Within MACE-MPA-0 (machine-learned potential), Sn2GeTe3 [P-3m1] ((0001) biaxial strain, ε = +2%) is found to have a strain energy of 3.936 meV per atom and an average in-plane normal stress (+ tensile, − compressive) of 1.011 GPa.
CdZn3Te4 [P3m1] (-2.4% biaxial strain in the (0001) plane) was studied in GGA-PBEsol (remark: doubtful), where its static k value equals 11.2.
Within SevenNet-0 (machine-learned potential), BaPO2I [Cmcm] is found to have a cell volume per atom of 23.6 Å3/atom.
Within MACE-MPA-0 (machine-learned potential), HfZrO4 [P-4m2] is found to have a cell volume per atom of 11.5 Å3/atom.
Co4B3 [C2/c] was studied in PET-OMat-S (machine-learned potential) (remark: without LO-TO splitting), where its ω_max(Γ) equals 721 cm^-1.
Within WC, Pt2Fe5Ru [Cmmm] (shear strain of +2.25% between the [100] and [010] directions) is found to have a magnetization M of 1.61 μ_B/atom.
filled skutterudite Fe4LaSb12 was studied in optB86b-vdW, where its maximum atom-resolved spin moment equals 0.340 μB.
Within r²SCAN, BaTe3 [P-421m] is found to have a cell volume per atom of 36.2 Å3/atom.
Within GGA-PBEsol, In3AlO6 [R3] is found to have a crystal density of 6.710 g/cm³, a mean nearest-neighbour distance of 1.996 angstrom, an a-axis length of 5.337 angstrom, a lattice parameter c of 14.07 angstrom and an average nearest-neighbor distance at the 6-coordinate In site of 2.194 angstrom.
Within MACE-MPA-0 (machine-learned potential), GaInPAs [R3m] is found to have a cell volume per atom of 25.3 Å3/atom.
Within DFT-LDA, VMoN2 [P3m1] is found to have a heat of formation of -1.20 eV atom⁻¹.
HfZrPb2O6 [P4mm] was studied in r²SCAN, where its directionally averaged hole effective mass (harmonic mean) equals 0.626 m0.